Q: What does r2SCAN+rVV10 give for polar orthorhombic (Pca21) Hf0.5Zr0.5O2 with Mg on 3.12% of the cation sites and compensating vacancies on 1.56% of the O sites ((001) film at +1% biaxial strain, one quasi-random Zr16Hf15MgO63 cell)?
A: The average Bader charge per Mg atom is 1.77 e, the average Bader charge per Hf atom is 2.73 e, the average Bader charge per Zr atom is 2.69 e and the average Bader charge per O atom is -1.36 e.